Compound  Space group  Case  Theory  Remark  Result
rhombohedral Ir4 Mn1  R-3m, #166  -  GGA-PBEsol  not the ground state  density of states within about 0.2 eV of the Fermi level 1.038 states/eV per atom; spin polarisation near the Fermi level 1.64 %; largest spin moment on one atom 0.939 μB
orthorhombic As3 Ga4 In1 P2  Imm2, #44  -1.5% biaxial strain in the (001) plane  GGA-PBEsol  -  hole mass (harmonic mean over directions) 0.110 m_e; energy relative to the unstrained cell 3.891 meV/atom; mean in-plane stress, positive in tension -1.794 GPa
Hg3Cd5S7Se  P3m1  -  PBE0@PBE  -  theoretical band gap 1.6 eV
rhombohedral Cd1 Ga1 S1 Sb1  R3m, #160  -1.5% biaxial strain in the (11-20) plane  r²SCAN  -  lattice constant a 4.225 Å; lattice constant c 20.44 Å; density 5.228 g/cm³; mean distance to the nearest neighbour 2.458 Å; shortest distance from Sb to its first shell of neighbours 2.594 Å; longest distance from Sb to its first shell of neighbours 2.763 Å
trigonal Hf2 Nb1 Se3 Te3  P3m1, #156  -2% biaxial strain in the (0001) plane  LDA  -  density of states within about 0.2 eV of the Fermi level 0.456 states/eV per atom
tetragonal Ir1 Pd4 Zn5  P4/mmm, #123  -  GGA-PBEsol  -  density of states within about 0.2 eV of the Fermi level 0.278 states/eV per atom
rhombohedral Ag1 Fr3 P1 Rb2 Sb1  R3m, #160  on the lattice of Fr3K2AgSbP  GGA-PBEsol  -  hole mass (harmonic mean over directions) 0.856 m_e
ZnY2Pd3  P4/mmm  on the lattice of MgY2Pd3  r²SCAN  doubtful: the k-mesh, or the interpolation on it, may be too coarse  density of states within about 0.2 eV of the Fermi level 0.508 states/eV per atom